According to PBEsol on HSE06 geometries, Pd incorporated on the Hf sublattice in monoclinic hafnium dioxide (P21/c) (charge +1, spin 1/2, about C1 symmetry, nucleus: Pd with 6 O at 1.94 to 2.11 Å, part of the defect, 2.01 Å from the atom with the most spin) (remark: transition-metal guests' couplings missed their lab check; the orbital term is left out, and may be large) has a b(¹⁰⁵Pd) [A∥ = a + 2b] of 8.83 MHz.